Calculated properties

Task: estimate the r2SCAN result for ScZr8 [P6/mmm].
Answer: atomic volume 23.1 Å³ per atom

Q: What does r2SCAN give for the D024 ZrPd3 (0001) surface [P63/mmc, no. 194] (16.1 Å slab)?
A: The N(E) within ~0.2 eV of E_F is 0.171 states/eV per atom.

Q: What does PBEsol give for a neutral vacancy on the sodium sublattice (V_Na) (site 2 of 2) in Na3Sr2CaSb2Bi [Amm2, no. 38] (cell size N_atoms = 36) (remark: doubtful)?
A: The cell spin magnetic moment is 0.104 μB and the maximum atom-resolved spin moment is 0.030 μB.

Task: estimate the r²SCAN+SOC result for LaTa2Ru3 [P4/mmm] (remark: doubtful: it includes the strain energy of another functional's geometry).
Answer: formation energy -0.38 eV per atom